Calculated properties

[r2SCAN meta-GGA] Zr8C3N4 [C2/m, monoclinic]: ΔEf = -1.49 eV per atom
[r2SCAN+rVV10] Sc3BiO [Pm-3m, cubic]: ΔEf = -1.48 eV per atom
[optB86b-vdW] LiCuAl2Te4 [I-4, tetragonal]: ΔEf = -0.50 eV per atom
[r2SCAN meta-GGA] LuPtSi [Pnma, orthorhombic]: ΔEf = -1.27 eV per atom